Computed values

Formula	Symmetry	Method	Result
TeSe4	Cc	r2SCAN+rVV10	barrier height for layer gliding 3.75 meV Å⁻²; sliding barrier ΔE_slide (larger value if there are two inequivalent gaps) 3.75 meV Å⁻²
MgPTe3	#12	r2SCAN+rVV10	barrier height for layer gliding 1.95 meV Å⁻²; sliding barrier ΔE_slide (larger value if there are two inequivalent gaps) 1.95 meV Å⁻²
AlCl3	#12	r2SCAN+rVV10	barrier height for layer gliding 0.83 meV Å⁻²
Ca2TiN2	#164	r2SCAN+rVV10	barrier height for layer gliding 1.18 meV Å⁻²; sliding barrier ΔE_slide (larger value if there are two inequivalent gaps) 1.18 meV Å⁻²
Y2C electride	#166	r2SCAN+rVV10	barrier height for layer gliding 8.90 meV Å⁻²; sliding barrier ΔE_slide (larger value if there are two inequivalent gaps) 8.90 meV Å⁻²
SbSe2	C2/m	optB86b-vdW	barrier height for layer gliding 2.36 meV Å⁻²; sliding barrier ΔE_slide (larger value if there are two inequivalent gaps) 2.36 meV Å⁻²
In2VTe4	P-3m1	r2SCAN+rVV10	barrier height for layer gliding 1.63 meV Å⁻²
MoTeSe	#164	r2SCAN+D4	barrier height for layer gliding 1.84 meV Å⁻²; sliding barrier ΔE_slide (larger value if there are two inequivalent gaps) 3.67 meV Å⁻²
Ni2Te	#164	r2SCAN+rVV10	barrier height for layer gliding 4.16 meV Å⁻²; sliding barrier ΔE_slide (larger value if there are two inequivalent gaps) 4.16 meV Å⁻²
CrTeSe4	#10	r2SCAN+rVV10	barrier height for layer gliding 2.11 meV Å⁻²; sliding barrier ΔE_slide (larger value if there are two inequivalent gaps) 2.11 meV Å⁻²
AlS	#194	optB86b-vdW	barrier height for layer gliding 1.15 meV Å⁻²; sliding barrier ΔE_slide (larger value if there are two inequivalent gaps) 1.15 meV Å⁻²
NiTe	R-3m	r2SCAN+rVV10	barrier height for layer gliding 10.34 meV Å⁻²; sliding barrier ΔE_slide (larger value if there are two inequivalent gaps) 10.34 meV Å⁻²
2H-TaS2	-	r2SCAN+rVV10	barrier height for layer gliding 1.76 meV Å⁻²; sliding barrier ΔE_slide (larger value if there are two inequivalent gaps) 1.76 meV Å⁻²
CrI2Cl	#12	r2SCAN+rVV10	barrier height for layer gliding 1.94 meV Å⁻²
CrSiSe3	R-3	r2SCAN+rVV10	barrier height for layer gliding 1.15 meV Å⁻²; sliding barrier ΔE_slide (larger value if there are two inequivalent gaps) 1.15 meV Å⁻²
ZnSb2Te4	R-3m	r2SCAN+D4	barrier height for layer gliding 2.05 meV Å⁻²